Computed values

Compound, Space group, Case, Theory, Remark, Result, measured
WS2, -, "sheet, +1% uniaxial strain along a shortest lattice vector", optB88-vdW, -, elastic strain energy 1.143 meV/atom; 2D uniaxial stress σ (positive in tension) 1.324 N/m, -
Ga₂HgS₄, Ama2, -, rSCAN, doubtful: it includes the strain energy of another functional's geometry, energy difference ΔE with respect to the I-4 ordered configuration 56.38 meV/atom, -
Pd5InAs, P4/mmm, -, MACE-MPA-0 (machine-learned potential), -, average volume per atom 16.7 Å³/atom, -
TiCaO₃, Pm-3m, at the lattice parameters of PbTiO₃, GW (G0W0@LDA), -, theoretical lowest direct band-gap energy E_dir 3.803 eV, "unstrained TiCaO3 (orthorhombic perovskite, Pnma): smallest direct gap 3.5 eV (Gamma-Gamma, approximate)"
SiSSe, P3m1, -, rev-vdW-DF2, -, polycrystalline shear modulus in the Voigt-Reuss-Hill approximation 29.18 GPa; Hill-averaged Young's modulus 71.51 GPa; elastic constant C11 175.0 GPa; elastic constant C12 41.69 GPa; elastic constant C13 10.27 GPa, -
SbNbTe₄, -, "two-dimensional structure, in-plane uniaxial ε = +3%, ⊥ shortest lattice translation", DFT-PBEsol, -, density of states N(E) averaged over approximately EF ± 0.2 eV 0.698 states/eV per atom; 2D uniaxial stress σ (positive in tension) 1.030 N/m, -
Ni₆Pd₃Fe₂Mn, Pmm2, -, DFT-PBEsol, -, length of lattice vector a 3.610 Å; lattice constant b 3.626 Å; lattice constant c 10.91 Å; mass per unit volume 9.750 g/cc; average distance from each atom to its closest neighbor 2.543 Å; minimum first-shell coordination distance d_min of Mn 2.558 Å, -
orthorhombic ZnSiN₂, Pna2₁, under uniaxial strain of -2% in the [001] direction, PBE+D3, -, average volume per atom 10.3 Å³/atom, -
TiHfCN, P4/mmm, -, DFT-PBEsol, -, B0 277 GPa, -
SnMgGe₂As₄, Cm, -, DFT (LDA), -, average volume per atom 23.6 Å³/atom, -
Ag₅Ir₅YNa, Cmm2, 6 GPa, DFT-PBE, -, density of states N(E) averaged over approximately EF ± 0.4 eV 0.619 states/eV per atom, -
Ta₂LuYO₈, P2, -, SevenNet-l3i5 (machine-learned potential), without LO-TO splitting, top zone-centre optical mode 792 cm-1, -
Mo₃WTe₈, Imm2, under uniaxial strain of +1.2% in the [010] direction, DFT (LDA), "doubtful: the k-mesh, or the interpolation on it, may be too coarse", average electron effective mass 0.51 m0, -
rhombohedral BaTiO3, R3m, -, DFT-PBE, -, static dielectric constant ε0 31.5, "static permittivity 500 (trigonal perovskite, 173 to 203 K, approximate, below 100 MHz)"
TiZrHf₂O₈, I-42m, "uniaxial ε_[110] = +2%, ε⊥ = 0", DFT-PBEsol, doubtful, average electron effective mass 2.49 m0, -
TiHfSi₂, P2₁/m, under uniaxial strain of -2.4% in the [001] direction, DFT-PBEsol, -, length of lattice vector a 5.120 Å; lattice constant b 3.722 Å; lattice constant c 6.513 Å; mass per unit volume 7.563 g/cc; average distance from each atom to its closest neighbor 2.520 Å; minimum first-shell coordination distance d_min of Ti 2.570 Å, -